First-principles data

We ran r²SCAN on Ba₂MoN₂ (barium molybdenum nitride) in I4/mmm and found that its formation energy per atom is -0.46 eV/atom.

When intermetallic Mg₂MnNi₂Ga in C2 is calculated with r²SCAN, the formation energy per atom is -0.21 eV/atom.

When SrBi₂SiO₆ in P2₁/c is calculated with r²SCAN, the formation energy per atom is -2.26 eV/atom.

We ran r²SCAN on Au₂Ga₂SiO₄ in R-3 and found that its formation energy per atom is -1.59 eV/atom.

We ran r²SCAN+rVV10 on NbO(SeO₃)F in P2₁/c and found that its formation energy per atom is -2.10 eV/atom.

We ran r²SCAN on KTl₂ScF₆ (potassium thallium scandium fluoride) in Fm-3m and found that its formation energy per atom is -3.08 eV/atom.

When NaRuO₃ (sodium ruthenium oxide) in Pnma is calculated with HSE06, the formation energy per atom is -1.19 eV/atom.

We ran r²SCAN+rVV10 on Ti₂V₃P₅ (titanium vanadium phosphide) in Cmcm and found that its formation energy per atom is -1.06 eV/atom.